{"formula": "TiCl2 adsorbed on the N/Ti termination of TiN(100)", "xc": "optB88-vdW//rev-vdW-DF2", "remark": "the same calculation in rev-vdW-DF2 missed its lab check", "E_form (ref. Ti(s), HCl(g), H2(g)) [eV]": -4.03}
{"formula": "low-density a-InGaZnO4 (5.53 g/cm³) with interstitial F", "case": "fluoride when the charge is -1, with F bonds of 1.97 Å to Zn, 2.29 Å to In and 2.38 Å to a second Zn, Fermi level at the CB minimum, μ_F taken from ½F2", "xc": "DD-PBE0", "remark": "a learned potential made the glass; not checked against measurements; one site in one model", "E_form, charge state -1 [eV]": -3.50}
{"formula": "SiI2OH adspecies on the Si termination of Mo3Si(110)", "xc": "r²SCAN+rVV10//rev-vdW-DF2", "remark": "the same calculation in rev-vdW-DF2 missed its lab check", "formation energy relative to H2O(g), SiH4(g), HI(g) and H2(g) [eV]": -4.26}
{"formula": "substitutional nitrogen impurity (N_O) in an amorphous oxide of In and Ga in the atomic ratio 1:1", "case": "O site, original bond lengths 1.83 Å (Ga), 2.09 Å (In), 2.10 Å (In), Fermi energy at the CBM, relative to ½N2 and ½O2", "xc": "HSE06", "remark": "a learned potential made the glass; not checked against measurements, and a related check on crystals missed; a single hole may be bound too weakly; one site in one model", "E_form, charge state 0 [eV]": 4.64}
{"formula": "CH2C(O)CHC(CH)O/Mo(111)", "xc": "r²SCAN+rVV10//rev-vdW-DF2", "remark": "the same calculation in rev-vdW-DF2 missed its lab check", "energy of formation from CH4(g), H2O(g) and H2(g) [eV]": 3.71}
{"formula": "CH3C(CH2)CH2 adsorbed on Mo/N-terminated β-Mo2N(001)", "xc": "optB88-vdW//rev-vdW-DF2", "remark": "the same calculation in rev-vdW-DF2 missed its lab check", "E_f (vs. CH4(g), H2(g)) [eV]": 1.89}
{"formula": "SiHF2 on Si-terminated tetragonal WSi2(112)", "xc": "rev-vdW-DF2", "remark": "this method missed its lab check", "energy of formation from HF(g), SiH4(g) and H2(g) [eV]": -3.26}
{"formula": "W(C2H5)F4/W(110)", "xc": "RPBE//rev-vdW-DF2", "remark": "the same calculation in rev-vdW-DF2 missed its lab check; some starts fell apart, so it may be short-lived", "E_form using solid W and CH4, HF and H2 gases as references [eV]": -1.01}
{"formula": "interstitial O in amorphous In-Ga-Zn-O with an In:Ga:Zn atomic ratio of 1:1:2", "case": "peroxo site, q = 0 geometry: d(O–Zn) = 2.01 Å, d(O–In) = 2.17 Å, d(O′–Zn) = 1.97 Å, d(O′–In) = 2.29 Å, EF = EC, vs. ½O2", "xc": "HISS", "remark": "a learned potential made the glass; not checked against measurements, and a related check on crystals missed; one site in one model; includes a lasting rearrangement of the glass", "E_form, charge state -2 [eV]": -1.99}
{"formula": "O vacancy near the interface between amorphous Al2O3 and bixbyite In2O3(001), Al2O3 on top", "case": "0.0 Å into the bixbyite In2O3 from interface 1, at a site bonded to 1 Al + 2 In, Fermi level at the VBM of bixbyite In2O3, against O2 molecules", "xc": "HISS", "remark": "one site in one model; not checked against measurements", "E_form(q = +1) [eV]": 2.09}
{"formula": "interstitial H atom in the vicinity of the a-ZrO2/a-SiO2 interface", "case": "depth of 0.8 Å in amorphous SiO2 from interface 1, 1 O neighbor(s) in charge state +1, 1 Zr neighbor(s) in charge state -1, EF = E_VBM of a-ZrO2, referenced to molecular H2", "xc": "HSE06", "remark": "one site in one model; its depth differs with its charge; not checked against measurements", "E_form(q = +1) [eV]": -3.12}
{"formula": "TaCl2/ε-TaN(10-11) (N-terminated surface)", "xc": "optB88-vdW//rev-vdW-DF2", "remark": "the same calculation in rev-vdW-DF2 missed its lab check", "E_form (ref. Ta(s), HCl(g), H2(g)) [eV]": -3.78}
{"formula": "interstitial O near the interface of amorphous HfO2 on amorphous InGaZn4O7", "case": "1.2 Å into the amorphous HfO2 from interface 1, bonded to 2 O at charge +2, bonded to 2 Hf + 1 Zn at charge -2, Fermi level at the VBM of amorphous InGaZn4O7, against O2 molecules", "xc": "r2SCAN", "remark": "one site in one model; the defect moves or rebonds away from this site; not checked against measurements", "E_form(q = 0) [eV]": 0.33, "E_form(q = -1) [eV]": 1.32}
{"formula": "one N atom replacing one O atom in amorphous In-Ga-Zn oxide (In:Ga:Zn atomic ratio 2:3:1)", "case": "on the oxygen site formerly bound to gallium at 1.86 Å, zinc at 2.05 Å and indium at 2.10 and 2.30 Å, Fermi energy at the conduction band edge, with respect to ½N2 and ½O2", "xc": "HSE06 (relaxed in HSE06)", "remark": "a learned potential made the glass; not checked against measurements, and a related check on crystals missed; one site in one model", "E_form, charge state +1 [eV]": 5.30, "E_form, charge state 0 [eV]": 5.02, "E_form, charge state -1 [eV]": 3.65}
{"formula": "Mo(cyclo[CCHCHCHCHCH]) adsorbed on Si-terminated tetragonal MoSi2(112)", "xc": "r²SCAN+rVV10//rev-vdW-DF2", "remark": "the same calculation in rev-vdW-DF2 missed its lab check", "E_form (ref. Mo(s), CH4(g), H2(g)) [eV]": 5.50}
{"formula": "cyclo[C(CH2CH3)(Si)CHCHCHCH] on Ni-terminated δ-Ni2Si(100) (axes b < a < c)", "xc": "optB88-vdW//rev-vdW-DF2", "remark": "the same calculation in rev-vdW-DF2 missed its lab check", "energy of formation from CH4(g), SiH4(g) and H2(g) [eV]": 4.86}